formula; space group; case; method; result
α-Sn; -; biaxially strained by +2.25% in the (110) plane, cell otherwise fixed; GGA-PBE; electronic density of states near the Fermi level (within about 0.2 eV) 0.090 states/eV per atom
SrIn2; P63/mmc; -; DFT-LDA; electronic density of states near the Fermi level (within about 0.2 eV) 0.129 states/eV per atom
intermetallic SrTl; Pm-3m; -; GGA-PBE; "electronic density of states near the Fermi level (within about 0.2 eV) 0.590 states/eV per atom; ⟨v_F⟩ 7.874 10⁵ m/s; isotropic shear modulus μ (Hill approximation) 15.32 GPa; Hill-averaged Young's modulus 38.00 GPa; elastic tensor component C11 37.47 GPa; elastic tensor component C12 17.81 GPa"
HfTiCN; P4/mmm; in the HfZrCN lattice; GGA-PBE; "electronic density of states near the Fermi level (within about 0.2 eV) 0.336 states/eV per atom; ⟨v_F⟩ 6.040 10⁵ m/s"
AlCu; P3m1; -; r²SCAN; "electronic density of states near the Fermi level (within about 0.2 eV) 0.270 states/eV per atom; ⟨v_F⟩ 7.869 10⁵ m/s; free-carrier plasma energy averaged over all directions 6.813 eV; ω_p (basal plane) 6.826 eV; c-axis Drude plasma frequency 6.788 eV; orientation-averaged ρλ product 10.82 10⁻¹⁶ Ω m²"
B1 LaS; -; biaxial ε_∥ = +1%, (001) plane; optB88-vdW; "electronic density of states near the Fermi level (within about 0.2 eV) 0.507 states/eV per atom; ⟨v_F⟩ 8.052 10⁵ m/s; strain energy per atom 3.547 meV per atom; mean in-plane stress (negative in compression) 2.115 GPa"
nickeline (NiAs); P63/mmc; at 15 GPa; GGA-PBEsol; "electronic density of states near the Fermi level (within about 0.2 eV) 0.466 states/eV per atom; ⟨v_F⟩ 6.021 10⁵ m/s; free-carrier plasma energy averaged over all directions 6.944 eV; ω_p (basal plane) 6.899 eV; c-axis Drude plasma frequency 7.033 eV; orientation-averaged ρλ product 8.003 10⁻¹⁶ Ω m²"
intermetallic CuAg2Sn; Fm-3m; -; LAK; "electronic density of states near the Fermi level (within about 0.2 eV) 0.228 states/eV per atom; ⟨v_F⟩ 11.91 10⁵ m/s"